{"formula": "gas-phase dissociative electron attachment e⁻ + TaF4(NHMe) → TaF4 + NHMe⁻", "xc": "r2SCAN-D4//ωB97X-D3(BJ)", "remark": "not checked against measurements", "thermochemical threshold energy at 0 K [eV]": 3.64}
{"formula": "third transition state in the aqueous cleavage of the B-O bond of B(OH)2-OSi(OH)3 (a cluster model of borosilicate glass) by water (helped by acetic acid)", "case": "3 further explicit waters, etchant at 1 mol/L, associative path; at this point: B-O breaks", "xc": "B3LYP-D4/C-PCM", "B-O distance (bond to the leaving group) [Å]": 1.777, "magnitude of the imaginary frequency [cm-1]": 62}
{"formula": "4H-SiC", "sg": "P63mc", "case": "F on C's site next to interstitial F, 4H polytype, charge 0, on the C site with 4 Si at 1.89 Å, atom: F with 2 Si at 1.76 to 1.82 Å and 1 F at 2.04 Å, part of the defect", "xc": "r2SCAN ΔSCF", "remark": "such values missed their lab check, which had only other elements; less sure, as charge may have moved towards the hole", "core-level F 1s binding-energy shift (relative to F on C's site at charge +1) [eV]": -1.09, "final-state (screening) part of the F 1s shift (relative to F on C's site at charge +1) [eV]": -0.04}
{"formula": "a regular O atom near the interface of amorphous HfO2 on amorphous InGaZnO4", "case": "1.8 Å into the amorphous HfO2 from interface 2, total charge +1, reaction: O-H → H on another O, sought towards the channel's middle", "xc": "DFT (r2SCAN)", "remark": "one path at one site in one model; not checked against measurements", "forward barrier [eV]": 0.86}
{"formula": "amorphous indium-zinc oxide (1:3 In:Zn)", "case": "O atom (bonded to 4 Zn at 1.94 to 2.28 Å), sample 4, generated by quenching, no defect introduced", "xc": "LAK on r2SCAN geometries", "remark": "such values missed their lab check; a learned potential made the glass", "quadrupole coupling C_Q of ¹⁷O [MHz]": 3.26}
{"formula": "a-SiO2 with a surface OH coverage of 4.1 per nm²", "case": "reaction O-H* + GeCl4 → O-GeCl3* + HCl, A = 1.45 nm², P = 10 Pa", "xc": "transition-state theory on r2SCAN+rVV10", "remark": "this method missed its lab check on sticking probabilities; a higher saddle may lie on the way; one patch of a glass that a learned potential made; the slab has a lower form", "log10 of the reverse rate constant in s⁻¹ (250 °C)": 5.9, "log10 of the reaction probability per collision (250 °C)": -8.1}
{"formula": "low-density a-InGaZnO4 model with ρ = 5.53 g·cm⁻³", "case": "In atom (neighbours O at 2.08, 2.13 and 2.26 Å; H at 1.69 Å; nearest metal Ga at 3.37 Å; 1.69 Å from the defect) at an O vacancy holding one H (charge -1; as H on metal; the missing O was bonded to 2 In and 1 Zn; nearest metals Zn at 1.7 Å, In at 1.7 Å, In at 2.3 Å, Zn at 3.2 Å and In at 3.3 Å)", "xc": "DFT (r2SCAN)", "remark": "such values missed their lab check, which had only other elements; a learned potential made the glass; metals trap two of the electrons, and in HSE06 such forms are almost never as stable as charge +1", "quadrupole coupling C_Q of ¹¹⁵In [MHz]": -594, "field-gradient asymmetry η": 0.55}
{"formula": "aqueous complex formation ([Cu(C2H3N3)(H2O)5]^2+ + C2H3N3 = [Cu(C2H3N3)2(H2O)3]^2+ + 2 H2O)", "case": "ligand, in any protonation state: 1,2,4-triazole", "xc": "PBE0-D3(BJ)/SMD//B3LYP-D4 with 12 explicit outer waters", "remark": "the same calculation in ωB97M-V/SMD missed its lab check; the method's mean absolute error on like measurements is 2.2 log units", "log10 of the binding constant at 25 °C": 5.5}
{"formula": "Si-N bond breaking by HF2⁻(aq) in SiCN modeled as a Si(NH2)3-N(CH3)SiH3 cluster", "case": "associative attack at 1 molar etchant, with 3 more water molecules included explicitly", "xc": "ωB97M-V/C-PCM//B3LYP-D4", "remark": "this method missed its lab check", "Gibbs energy of the reactant complex relative to the separated reactants (25 °C) [kJ/mol]": 40.6, "Gibbs energy of the first transition state relative to the separated reactants (Si-F forms, 25 °C) [kJ/mol]": 57.5, "Gibbs energy of the first intermediate relative to the separated reactants (adduct, 25 °C) [kJ/mol]": -2.1, "Gibbs energy of the second intermediate relative to the separated reactants (adduct, 25 °C) [kJ/mol]": 63.8, "Gibbs energy of the third intermediate relative to the separated reactants (adduct, 25 °C) [kJ/mol]": 16.6, "Gibbs energy of the fourth transition state relative to the separated reactants (Si-N breaks, 25 °C) [kJ/mol]": 29.0}
{"formula": "a-SiN:H with 20 at.% H (Si44N62H26 model)", "case": "one Ar atom", "xc": "transition-state theory on rev-vdW-DF2 on r2SCAN+rVV10 geometries", "remark": "not checked against measurements; the glass is a bond-switching model; uncertain by an order of magnitude or more; a real film may be far more permeable", "log10 of the permeability in mol/(m s Pa) (dilute gas, 25 °C, median over 5 cells)": -67.3, "log10 of the permeability in mol/(m s Pa) (dilute gas, 200 °C, median over 5 cells)": -47.7, "log10 of the permeability in mol/(m s Pa) (dilute gas, 400 °C, median over 5 cells)": -37.8}
{"formula": "a-Al2O3 with a surface OH coverage of 7.2 per nm²", "case": "tetrakis(dimethylamido)molybdenum adsorbed, 1.11 nm² surface unit cell", "xc": "transition-state theory on rev-vdW-DF2//r2SCAN+rVV10", "remark": "not checked against measurements; a lower, reacted state exists; a structure isn't fully relaxed; one patch of a glass that a learned potential made; the slab has a lower form", "Arrhenius activation energy of molecular desorption (250 °C) [eV]": 0.98, "log10 of the rate constant of molecular desorption in s⁻¹ (150 °C)": 10.1, "log10 of the rate constant of molecular desorption in s⁻¹ (250 °C)": 12.4}
{"formula": "the gas-phase dissociative electron attachment e⁻ + TiMeCl → TiCl⁻ + CH3", "xc": "B2GP-PLYP-D3(BJ)//ωB97X-D3(BJ)", "remark": "not checked against measurements", "thermochemical threshold energy at 0 K [eV]": 1.57}